Computed values

Within a learned potential, harmonic, on a structure that the potential relaxed and DFT didn't, Mo₂Nb₂O₁₁ (C2) is found to have a lowest zone-center optical phonon frequency (MLIP, imaginary shown as negative) of 53 cm^-1, a highest Γ-point phonon frequency without LO-TO splitting (machine-learning potential) of 988 cm^-1, a MLIP-predicted frequency of the softest cell-doubling mode (negative for an unstable mode) of -60 cm^-1, a frequency of the most unstable phonon mode with a machine-learned interatomic potential (negative, or 0 if all modes are stable) of -60 cm^-1 and an upper limit of the phonon spectrum predicted by an ML potential of 1050 cm^-1.
Within PET-OMAD, harmonic (on a structure that the potential relaxed and DFT didn't), InKSnTe₄ (I222) (element: In) is found to have a lowest zone-center optical phonon frequency (MLIP, imaginary shown as negative) of 12 cm^-1, a highest Γ-point phonon frequency without LO-TO splitting (machine-learning potential) of 200 cm^-1, a MLIP-predicted frequency of the softest cell-doubling mode (negative for an unstable mode) of 13 cm^-1, a frequency of the most unstable phonon mode with a machine-learned interatomic potential (negative, or 0 if all modes are stable) of 0 cm^-1, an upper limit of the phonon spectrum predicted by an ML potential of 205 cm^-1 and a ⟨ωph⟩ (ML potential) of 94 cm^-1.
Hg₂Pd (P6₂22) was studied in a learned potential, harmonic, on a structure that the potential relaxed and DFT didn't, where its lowest zone-center optical phonon frequency (MLIP, imaginary shown as negative) equals -16 cm^-1, its highest Γ-point phonon frequency without LO-TO splitting (machine-learning potential) equals 137 cm^-1, its MLIP-predicted frequency of the softest cell-doubling mode (negative for an unstable mode) equals -16 cm^-1, its frequency of the most unstable phonon mode with a machine-learned interatomic potential (negative, or 0 if all modes are stable) equals -16 cm^-1 and its upper limit of the phonon spectrum predicted by an ML potential equals 151 cm^-1.
CuAl (Pm-3m) was studied in a learned potential, harmonic, on a structure that the potential relaxed and DFT didn't, where its lowest zone-center optical phonon frequency (MLIP, imaginary shown as negative) equals 247 cm^-1, its highest Γ-point phonon frequency without LO-TO splitting (machine-learning potential) equals 247 cm^-1, its MLIP-predicted frequency of the softest cell-doubling mode (negative for an unstable mode) equals -62 cm^-1, its frequency of the most unstable phonon mode with a machine-learned interatomic potential (negative, or 0 if all modes are stable) equals -62 cm^-1 and its upper limit of the phonon spectrum predicted by an ML potential equals 316 cm^-1.
Within a learned potential, harmonic, on a structure that the potential relaxed and DFT didn't, PtSeSn (Pmn2₁) (element: Sn) is found to have a lowest zone-center optical phonon frequency (MLIP, imaginary shown as negative) of 78 cm^-1, a highest Γ-point phonon frequency without LO-TO splitting (machine-learning potential) of 228 cm^-1, a MLIP-predicted frequency of the softest cell-doubling mode (negative for an unstable mode) of 52 cm^-1, a frequency of the most unstable phonon mode with a machine-learned interatomic potential (negative, or 0 if all modes are stable) of 0 cm^-1, an upper limit of the phonon spectrum predicted by an ML potential of 234 cm^-1 and a ⟨ωph⟩ (ML potential) of 157 cm^-1.
Within PET-MAD, harmonic, on a structure that the potential relaxed and DFT didn't, C₂Hf₃Zn (P3̄m1) is found to have a lowest zone-center optical phonon frequency (MLIP, imaginary shown as negative) of 93 cm^-1, a highest Γ-point phonon frequency without LO-TO splitting (machine-learning potential) of 588 cm^-1, a MLIP-predicted frequency of the softest cell-doubling mode (negative for an unstable mode) of 37 cm^-1, a frequency of the most unstable phonon mode with a machine-learned interatomic potential (negative, or 0 if all modes are stable) of 0 cm^-1, an upper limit of the phonon spectrum predicted by an ML potential of 644 cm^-1 and a ⟨ωph⟩ (ML potential) of 275 cm^-1.
InMo₂Ti₃ (P4/mmm) was studied in PET-OMAD, harmonic (on a structure that the potential relaxed and DFT didn't), where its lowest zone-center optical phonon frequency (MLIP, imaginary shown as negative) equals 75 cm^-1, its highest Γ-point phonon frequency without LO-TO splitting (machine-learning potential) equals 294 cm^-1, its MLIP-predicted frequency of the softest cell-doubling mode (negative for an unstable mode) equals 31 cm^-1, its frequency of the most unstable phonon mode with a machine-learned interatomic potential (negative, or 0 if all modes are stable) equals 0 cm^-1, its upper limit of the phonon spectrum predicted by an ML potential equals 294 cm^-1 and its ⟨ωph⟩ (ML potential) equals 174 cm^-1.
Within PET-MAD, harmonic, on a structure that the potential relaxed and DFT didn't, Cl₂N₃NbTa₂ (Immm) is found to have a lowest zone-center optical phonon frequency (MLIP, imaginary shown as negative) of 83 cm^-1, a highest Γ-point phonon frequency without LO-TO splitting (machine-learning potential) of 661 cm^-1, a MLIP-predicted frequency of the softest cell-doubling mode (negative for an unstable mode) of -149 cm^-1, a frequency of the most unstable phonon mode with a machine-learned interatomic potential (negative, or 0 if all modes are stable) of -149 cm^-1 and an upper limit of the phonon spectrum predicted by an ML potential of 733 cm^-1.